Computed values

## BiRuO3(OH)2 [Cc]
r2SCAN meta-GGA results
maximal altermagnetic spin-splitting energy: 0.42 eV
average altermagnetic (AM) splitting of opposite-spin bands: 0.097 eV
energy of the lowest non-altermagnetic order relative to the lowest altermagnetic order: 4.0 meV per magnetic atom

## AlV2O4 [P212121]
r²SCAN+U results
maximal altermagnetic spin-splitting energy: 0.04 eV
average altermagnetic (AM) splitting of opposite-spin bands: 0.006 eV
energy of the lowest non-altermagnetic order relative to the lowest altermagnetic order: 1.7 meV per magnetic atom